{"formula": "Hf4CN3", "sg": "R-3m, rhombohedral", "xc": "r2SCAN", "mean Hf on-site force constant [N/m]": 239, "mean C on-site force constant [N/m]": 267, "mean N on-site force constant [N/m]": 194}
{"formula": "Ca2PtN2", "sg": "I4/mmm, tetragonal", "xc": "r2SCAN", "mean Ca on-site force constant [N/m]": 107, "mean Pt on-site force constant [N/m]": 274, "mean N on-site force constant [N/m]": 187}
{"formula": "Mg2Te3", "sg": "C2/c", "xc": "r2SCAN+rVV10", "mean Mg on-site force constant [N/m]": 58, "mean Te on-site force constant [N/m]": 85}
{"formula": "InSiTe3", "sg": "P-31m", "xc": "r2SCAN+rVV10", "mean In on-site force constant [N/m]": 70, "mean Si on-site force constant [N/m]": 207, "mean Te on-site force constant [N/m]": 97}